Compound; Symmetry; System; Theory; Formation enthalpy [eV per atom]; lab value
tetragonal BiDyNdO₄Br; #99; -; HSE06; -2.67; -
monoclinic CuNi₃P₈; #10; non-spin-polarized; r2SCAN; -0.29; -
tetragonal Cu₂WSe₄ (copper tungsten selenide); #121; -; r2SCAN+rVV10; -0.36; -
Sr3LaAgMn2O9; P321; -; r2SCAN+U; -2.59; -
hexagonal Rh₉La₃SiB₅; #187; -; r2SCAN; -0.78; -
monoclinic Ir₂SrO₄; #11; -; r2SCAN; -1.37; -
rhombohedral Pd₄Mo₃; #148; -; r2SCAN; 0.04; -
Tm6IrPt6Au; R-3; -; r2SCAN; -1.28; -
orthorhombic YScO₃ (yttrium scandate); #62; -; r2SCAN; -3.85; -
tetragonal Ni₂Mn; #141; -; r2SCAN; -0.19; -
orthorhombic CrCuPbS₃; #62; -; r2SCAN+rVV10; -0.70; -
hexagonal ScY₂CS₂; #194; -; PBEsol; -1.56; -
monoclinic ordered SiTe₀.₅Se₁.₅; #5; -; r2SCAN+rVV10; -0.38; -
tetragonal AuMgAgGeTe₄; #82; -; r2SCAN; -0.29; -
nacaphite (Na₂CaPO₄F); -; -; r2SCAN; -2.90; -
orthorhombic ordered In₀.₂₅Ga₀.₇₅N; #31; -; r2SCAN; -0.48; -
trigonal Cd₅Mg₃SbN; #156; -; r2SCAN; -0.33; -
monoclinic Ga₄CaO₇; #15; -; r2SCANh; -2.33; -
tetragonal AlCu₃Te₂I₂; #115; -; r2SCAN; -0.31; -
TiO2-OI; Pbca; -; r2SCAN; -3.27; formation enthalpy -941.8 kJ/mol, or -3.254 eV/atom (brookite, 298 K)
monoclinic IrRuBiTeSe₂; #7; -; optB86b-vdW; -0.27; -
orthorhombic VCaKO₄; #63; -; HSE06; -2.69; -
tetragonal In₂TlKTeSe₃; #127; -; r2SCAN+rVV10; -0.83; -
cubic NbHf₃N₄; #221; -; r2SCAN; -1.69; -
monoclinic AlCuF₅; #15; -; r2SCAN+U+rVV10; -3.00; -
chalcopyrite AgFeSe2; I-42d; -; r2SCAN; -0.32; -
tetragonal ordered In₀.₇₅Al₀.₂₅P; #121; -; r2SCAN; -0.47; -
cubic Hf₃CdN₄; #221; -; r2SCAN; -1.34; -
triclinic Cd₃Li₂GeTe₄S₂; #1; -; r2SCAN; -0.69; -
Ac4AsS3; I4/mmm; -; r2SCAN; -2.18; -
trigonal Nb₃Ti₃Fe₂Ba₇KO₂₄; #156; -; r2SCAN+U; -3.09; -
orthorhombic AuHg₂PO₄; #55; -; r2SCAN; -1.20; -